Simulation summary

| compound | case | theory | remark | dissociation energy at 0 K [eV] |
|---|---|---|---|---|
| bond cleavage in isolated BaO⁻ to give Ba + O⁻ | - | ωB97M-V//ωB97X-D3(BJ) | not checked against measurements | 4.39 |
| bond cleavage in gaseous ICN⁻ yielding CI⁻ and a neutral N atom | parent molecule: cyanogen iodide | ωB97M-V//ωB97X-D3(BJ) | not checked against measurements | 8.29 |
| the gas-phase dissociation MoO2Cl2(NHMe2)⁻ → MoOCl2(NHMe2)⁻ + O | - | ωB97M-V//ωB97X-D3(BJ) | not checked against measurements; far from the other functionals | 6.42 |
| gas-phase fragmentation reaction [CoO(OH)]⁺ → [OH]⁺ + CoO | - | ωB97M-V//ωB97X-D3(BJ) | not checked against measurements; a ground state's spin is unsure; spin-contaminated | 6.34 |
| gas-phase reaction GeFCl2⁻ → GeFCl + Cl⁻ | - | ωB97M-V//ωB97X-D3(BJ) | not checked against measurements | 2.02 |
| gas-phase dissociation Al(SiMe3)Cl2⁺ → Al(SiMe3)Cl + Cl⁺ | - | ωB97M-V//ωB97X-D3(BJ) | not checked against measurements | 9.47 |
| gas-phase dissociation InMe2Br⁻ → InMeBr⁻ + CH3 | - | ωB97M-V//ωB97X-D3(BJ) | not checked against measurements | 1.40 |
| the gas-phase dissociation GeMe3(OMe)⁺ → GeMe3 + OCH3⁺ (rearranged) | - | ωB97M-V//ωB97X-D3(BJ) | not checked against measurements | 2.27 |
| Rh(CO)(PF3)⁻(g) → Rh(PF3)⁻(g) + CO(g) | - | ωB97M-V//ωB97X-D3(BJ) | not checked against measurements | 2.21 |
| gas-phase reaction Co(O)H2⁻ → CoH2 + O⁻ | - | ωB97M-V//ωB97X-D3(BJ) | not checked against measurements; unsure, as CCSD(T) disagrees; the double hybrid and the other functionals disagree; a ground state's spin is unsure | 3.86 |
| gas-phase reaction WCl2⁻ → WCl + Cl⁻ | - | ωB97M-V//ωB97X-D3(BJ) | not checked against measurements; a ground state's spin is unsure | 3.12 |
| the gas-phase dissociation In(vinyl)3⁻ → In(vinyl)2⁻ + C2H3 | - | ωB97M-V//ωB97X-D3(BJ) | not checked against measurements | 2.06 |
| gas-phase dissociation SiMe2(OiPr)⁺ → SiMe2⁺ + OiPr | - | ωB97M-V//ωB97X-D3(BJ) | not checked against measurements | 5.74 |
| gas-phase dissociation AlH2(NEtMe2)⁺ → AlH2 + NEtMe2⁺ | - | ωB97M-V//ωB97X-D3(BJ) | not checked against measurements | 3.83 |
| the gas-phase dissociation Li(allyl)⁻ → Li + allyl⁻ | - | ωB97M-V//ωB97X-D3(BJ) | not checked against measurements; more diffuse functions might bind the anion more | 1.79 |
| the gas-phase dissociation P(tBu)Cl2⁺ → PCl2 + tBu⁺ | - | ωB97M-V//ωB97X-D3(BJ) | not checked against measurements | 0.71 |